GGA-PBEsol predicts that a-Ru24Ta36N40 (prepared by the melt-quenching technique) (remark: not fully relaxed; a learned potential made the glass) has a minimum Ru–Ru nearest-neighbour separation of 2.42 Å, a shortest Ru–Ta distance of 2.36 Å, a shortest Ru–N distance of 1.95 Å, a minimum Ta–Ta nearest-neighbour separation of 2.72 Å, a shortest Ta–N distance of 1.88 Å and a minimum N–N nearest-neighbour separation of 2.42 Å.